According to PET-OMat-S (machine-learned potential), Tl2CSe3 (space group C2/c, monoclinic) (remark: doubtful: it relaxed to a cell whose proportions differ from the given one's by over 8%) has a formation energy from the elements of 0.0 eV atom⁻¹. At the optPBE-vdW level, MnCu4Se4 (space group I-42m, tetragonal) (remark: doubtful: it includes the strain energy of another functional's geometry) shows a formation energy from the elements of -0.2 eV atom⁻¹. According to vdW-DF-cx, LaCu2SbO2SSe (space group Imm2, orthorhombic) (remark: doubtful: it includes the strain energy of another functional's geometry) has a formation energy from the elements of -1.4 eV atom⁻¹. At the r2SCAN level, La8Sb4AsS3 (space group C2/m, monoclinic) shows a formation energy from the elements of -1.9 eV atom⁻¹. According to r²SCAN+rVV10, Zn2HgSe3 (space group Cc, monoclinic) (remark: doubtful: it includes the strain energy of another functional's geometry) has a formation energy from the elements of -0.6 eV atom⁻¹. According to SCAN, CaBaAs2 (space group P-62m, hexagonal) (remark: doubtful: it includes the strain energy of another functional's geometry) has a formation energy from the elements of -1.2 eV atom⁻¹. At the PET-OMat-S (machine-learned potential) level, Co3Rh2PtNi2 (space group Cm) shows a formation energy from the elements of 0.0 eV atom⁻¹. According to PET-MAD-S 1.6 (machine-learned potential), CaSn2S5 (space group P-1) has a formation energy from the elements of -0.9 eV atom⁻¹. At the PET-MAD-S 1.6 (machine-learned potential) level, Pb4AgLi3Te4F4 (space group I-42m, tetragonal) shows a formation energy from the elements of -1.4 eV atom⁻¹. According to rev-vdW-DF2, La4MoSeS2Te8 (space group Cm) has a formation energy from the elements of -0.9 eV atom⁻¹. According to r2SCAN, AlNi4Ta2Ge5 (space group I4/mmm, tetragonal) has a formation energy from the elements of 0.0 eV atom⁻¹. At the optB88-vdW level, RuCo2Nb3Si3 (space group Amm2, orthorhombic) (remark: doubtful: it includes the strain energy of another functional's geometry) shows a formation energy from the elements of -0.5 eV atom⁻¹. At the PET-OMat-S (machine-learned potential) level, SnCdK2S4 (space group I-42m, tetragonal) shows a formation energy from the elements of -0.9 eV atom⁻¹. At the PBEsol level, Zn2Ti3O (space group P4_132, cubic) shows a formation energy from the elements of -1.1 eV atom⁻¹. According to PBEsol, InAlMg6Sr (space group P4mm, tetragonal) has a formation energy from the elements of -0.1 eV atom⁻¹. According to MS-PBEl, BiCdS2Cl (space group C2/m, monoclinic) (remark: doubtful: it includes the strain energy of another functional's geometry) has a formation energy from the elements of -0.5 eV atom⁻¹. According to PET-OMat-S (machine-learned potential), BaSrAg2Au2Sn2Se8 (space group P2) has a formation energy from the elements of -0.7 eV atom⁻¹. According to BEEF-vdW, Ga2Te5 (space group C2/m, monoclinic) has a formation energy from the elements of -0.2 eV atom⁻¹. According to HSE06, Pd5Se (space group C2/m, monoclinic) (remark: doubtful: it includes the strain energy of another functional's geometry) has a formation energy from the elements of -0.2 eV atom⁻¹. According to r2SCAN, RhAg2Sc3Ge3 (space group Amm2, orthorhombic) has a formation energy from the elements of -0.7 eV atom⁻¹. At the BEEF-vdW level, Ni6Pt6TiHf3 (space group Fmm2, orthorhombic) (remark: doubtful: it includes the strain energy of another functional's geometry) shows a formation energy from the elements of -0.8 eV atom⁻¹. At the PET-OMat-S (machine-learned potential) level, ZnTl2SiTe4 (space group I-42m, tetragonal) shows a formation energy from the elements of -0.3 eV atom⁻¹. According to PET-OMat-S (machine-learned potential), In2Ni6C (space group Fm-3m, cubic) has a formation energy from the elements of -0.1 eV atom⁻¹. At the optB88-vdW level, Al5CuNi4 (space group P4/mmm, tetragonal) (remark: doubtful: it includes the strain energy of another functional's geometry) shows a formation energy from the elements of -0.5 eV atom⁻¹.